First-principles data

Calculations on Pca2_1 HfO$_{2}$:(La,Y) with 3.12% La and 3.12% Y on the cation sublattice and 1.56% charge-compensating V_O on the O sublattice (σ = 0, Hf$_{30}$LaYO$_{63}$ SQS (one configuration), homogeneous P reversal through Pbcm, O anions traversing the metal planes) with LDA (remark: not checked against measurements) yield a polarization reversal barrier of 152.5 meV per formula unit, a ΔE between final and initial polarization states, E$_{final}$ − E$_{initial}$, with dopants kept on their original sites of -3.1 meV per formula unit and a half of the polarisation reversal 2P_s along the c-axis of 66.0 μC/cm². With r2SCAN+rVV10, we obtain for polar orthorhombic (Pca21) HfO$_{2}$ with Ba on 3.12% of the cation sites and Nb on 6.25% of the cation sites (σ = 0, Hf$_{29}$Nb$_{2}$BaO$_{64}$ SQS (one configuration), homogeneous P reversal through Pbcm, O anions traversing the metal planes) (remark: not checked against measurements) a polarization reversal barrier of 143.4 meV per formula unit, a ΔE between final and initial polarization states, E$_{final}$ − E$_{initial}$, with dopants kept on their original sites of -1.2 meV per formula unit and a half of the polarisation reversal 2P_s along the c-axis of 67.1 μC/cm². With r2SCAN+rVV10, we obtain for Pca2₁ HfO$_{2}$ with 6.25% In on cation sites, compensated by vacancies on 1.56% of O sites (ε = 0% (biaxial), (111) film, Hf$_{30}$In$_{2}$O$_{63}$ SQS supercell, uniform P reversal, spacer and polar layers trading places) (remark: not checked against measurements; another path to the same state is lower) a polarization reversal barrier of 90.6 meV per formula unit. With LDA, we obtain for polar orthorhombic (Pca21) ZrO$_{2}$ with Y on 6.25% of the cation sites and Nb on 6.25% of the cation sites (ε = +2% (biaxial), (001) film, Zr$_{28}$Y$_{2}$Nb$_{2}$O$_{64}$ SQS supercell, uniform P reversal along the tetragonal-mediated path) (remark: not checked against measurements; the tetragonal structure is no minimum here, so the path may pass by others) a polarization reversal barrier of 25.3 meV per formula unit, a ΔE between final and initial polarization states, E$_{final}$ − E$_{initial}$, with dopants kept on their original sites of -3.0 meV per formula unit and a half of the polarisation reversal 2P_s along the c-axis of 49.5 μC/cm². With PBEsol, we obtain for wurtzite GaN alloyed with Mg and W at 12.5% and 4.17% of the cation sites, respectively (zero stress, single Ga$_{40}$Mg$_{6}$W$_{2}$N$_{48}$ SQS, homogeneous polarization switching via the nonpolar h-BN-like phase) (remark: not checked against measurements) a polarization reversal barrier of 314.7 meV per formula unit, a ΔE between final and initial polarization states, E$_{final}$ − E$_{initial}$, with dopants kept on their original sites of 5.4 meV per formula unit and a half of the polarisation reversal 2P_s along the c-axis of 129.3 μC/cm². Calculations on wurtzite GaN with Fe on 8.33% of the cation sites (stress-free, one quasi-random Ga44Fe4N48 cell, lowest unconstrained path found for polarization reversal in 48 formula units) with PBEsol (remark: not checked against measurements) yield a polarization reversal barrier of 112.5 meV per formula unit. Calculations on Pca2₁ HfO$_{2}$ with 6.25% Sc on cation sites, compensated by vacancies on 1.56% of O sites ((111)-oriented film at -1% biaxial strain, single Hf$_{30}$Sc$_{2}$O$_{63}$ special quasirandom structure, lowest unconstrained polarization-switching path found for 32 formula units) with r2SCAN+rVV10 (remark: not checked against measurements) yield a polarization reversal barrier of 36.1 meV per formula unit. With HSE06 on r2SCAN+rVV10 geometries, we obtain for polar orthorhombic (Pca21) HfO2 with Mg on 6.25% of the cation sites and Nb on 12.5% of the cation sites (stress-free, one quasi-random Hf26Nb4Mg2O64 cell, uniform polarization reversal with oxygen crossing the cation planes, through Pbcm) (remark: not checked against measurements) a polarization reversal barrier of 186.2 meV per formula unit.